| Formula | Space group | System | Theory | Remark | Result | experiment |
|---|---|---|---|---|---|---|
| erbium zirconium oxide (Er2Zr2O7) | C2/m | - | DFT (PBEsol) | - | cell parameter a 6.897 Å; unit-cell edge length b 9.339 Å; c 5.525 Å; ρ_calc 5.951 g/cc; avg. NN distance rNN 2.021 Å; lattice parameter β (conventional cell) 99.53 deg | Er2Zr2O7 (fluorite, Fm-3m): density 7.471 g/cm³ (ceramic, theoretical density) |
| calcium aluminum oxide (CaAl2O4) | P21/m | potassium replacing calcium (KCa), 1 of 4 replaced | DFT (r2SCAN) | doubtful: the moment doesn't fit the electron count, so bands are partly filled on this k-mesh | calculated largest eigenvalue gap in the neighborhood of the Fermi level 5.830 eV; calculated energy gap between occupied and unoccupied states 0.000 eV | - |